DFT results

Within SevenNet-0 (machine-learned potential), the neutral Ag self-interstitial (Ag_i) in Ag1 Cu1 F6 (P312, #149) (24-atom supercell, referenced to the pure elements) is found to have a formation enthalpy of -2.02 eV. A two-dimensional structure of Pt1 Se8 Sn1 Ti2 (C2/m, #12) (2 monolayers) was studied in rev-vdW-DF2 (remark: doubtful: the gap is so narrow that the bands may be crossed or inverted), where its calculated smallest direct gap equals 0.488 eV. Ba1 Co1 O6 Pb1 U1 (F-43m, #216) was studied in GGA-PBEsol, where its ρ_calc equals 8.861 g cm⁻³, its mean nearest-neighbor separation equals 2.203 Å, its a equals 8.207 Å, its mean Ba–neighbor distance (12 nearest neighbors) equals 2.902 Å and its mean Pb–neighbor distance (12 nearest neighbors) equals 2.902 Å. Within HSE12s, Al6 Cu3 Mn1(11-20) surface (P3m1, #156) (film thickness 4.1 Å) (remark: doubtful: it includes the strain energy of another functional's geometry) is found to have an E_surf of 0.92 J/m^2. Neutral antisite Y on the Al sublattice (Y_Al) in Al3 Fe1 Sn2 Y3 (P-62m, #189) (27-atom supercell, referenced to the pure elements) was studied in HSE (remark: doubtful: it includes the strain energy of another functional's geometry), where its formation enthalpy equals 1.25 eV. Within r²SCAN, a neutral vacancy on the Cd sublattice (V_Cd) in Cd1 P1 Pd5 (P4/mmm, #123) (28-site supercell) is found to have an electronic density of states near the Fermi level (within about 0.4 eV) of 0.463 states/eV per atom. Within HSE, Sb on the Si site (Sb_Si) (4-fold site) in Ag1 La2 Pd4 Si3 (P-4m2, #115) (substitution level 1/12) is found to have an electronic density of states near the Fermi level (within about 0.4 eV) of 0.419 states/eV per atom. Within r²SCAN, In6 Ni3 Pd1(11-20) surface (P3m1, #156) (film thickness 4.4 Å) is found to have a work function φ of 4.37 eV. Within r²SCAN+rVV10, a two-dimensional structure of ordered GaTe0.5Se0.5 (Pnma, #62) (1L) is found to have an average electron effective mass of 0.19 m_0. Within HSE, Hf on the Ti site (Hf_Ti) in Ni7 Ti1 (Fm-3m, #225) (substitution level 1/4) is found to have a maximum local spin moment of 1.263 μB. Within GGA-PBEsol, Mn on the Ru site (Mn_Ru) (site 2 of 2) in Al5 Ni2 Ru3 (P2/m, #10) (doped with 11.1% manganese) is found to have an a of 6.474 Å, a cell length b of 3.011 Å, a c-axis length of 6.478 Å, an average nearest-neighbor distance at the 14-coordinate dopant site of 2.720 Å and a relative change in volume per atom of -0.200 %. Te on the Zn site (Te_Zn) in B4 ZnO (doped with 25% tellurium) was studied in HSE, where its calculated gap between the highest occupied and lowest unoccupied levels equals 0.000 eV. Within r²SCAN, N2 O1 Zr2(001) surface (C2/m, #12) (film thickness 13.4 Å) is found to have a work function φ of 2.28 eV. Mg2 Pb3 S3 Se2(11-20) surface (R3m, #160) (film thickness 4.0 Å) was studied in AM05, where its electron affinity (EA) equals 2.75 eV. Within HSE, Cd3 O2 S1 (Cc, #9) is found to have a calculated smallest direct gap of 1.148 eV. Within GGA-PBEsol, ordered Zn0.25Hg0.75S0.5Se0.5 (C2, #5) is found to have a mean Hg–neighbor distance (4 nearest neighbors) of 2.603 Å and a mean Zn–neighbor distance (4 nearest neighbors) of 2.391 Å. P on the Te site (P_Te) in Te1 V2 (P4/nmm, #129) (substitution level 1/8) was studied in r²SCAN+SOC (remark: doubtful: it includes the strain energy of another functional's geometry), where its substitution energy E_sub equals -0.76 eV. The (001) surface of Au2Al (Pnma) (13.3 Å film) was studied in r²SCAN, where its work function φ equals 4.83 eV. Within DD-RSH-CAM, Ge on the Si site (Ge_Si) in andalusite (Al2SiO5) (substitution level 1/4) is found to have a calculated widest gap in the density of states around E_F of 9.197 eV and a calculated gap between the highest occupied and lowest unoccupied levels of 9.197 eV. When undoped Al2SiO5 (andalusite, Pnnm) is measured, the band gap is 9.2 eV (300 K, normal-incidence specular reflectance). Within TASK, neutral antisite N on the S sublattice (N_S) in Li9 N1 S3 (Pm-3m, #221) (52-site supercell) is found to have a total spin magnetic moment of the cell of 1 μB and a maximum local spin moment of 0.561 μB. Within r²SCAN, Ti on the Al site (Ti_Al) (site 3 of 7) in ordered Ga0.125Al0.875Sb (P3m1, #156) (substitution level 1/21) is found to have a total spin magnetic moment of the cell of 1 μB and a maximum local spin moment of 0.955 μB. A neutral Fe-on-Zn antisite in Ta4FeZn (P4/mcc) (24-atom cell) was studied in HSE, where its electronic density of states near the Fermi level (within about 0.4 eV) equals 0.742 states/eV per atom. Within GGA-PBEsol, Bi3 Ir4 Sb1 Se4 (R3, #146) is found to have a hole effective mass m_h* harmonically averaged over directions of 0.348 m_0, a median of the optical transition energies of 2.664 eV and a formation energy referenced to the P213 phases of IrBiSe and IrSbSe of 4.128 meV/atom. A neutral vacancy on the Ge sublattice (V_Ge) (site 2 of 4) in ordered Sn0.5Si2.5Ge2C (P3m1, #156) (36-atom supercell, referenced to the pure elements) was studied in PET-OMAD-S (machine-learned potential), where its formation enthalpy equals 2.10 eV.